Simulation summary

formula, symmetry, theory, unscreened plasma energy of free electrons [eV], least unscreened plasma energy over polarisations [eV], lowest plasmon [eV], sunlight absorbed by an opaque piece [%], daylight through a 10 nm film [%], width of hyperbolic range [eV]
Ba2PdAu3, No. 25, DFT (r2SCAN), 3.46, 2.87, 7.67, 56, 41, 0.00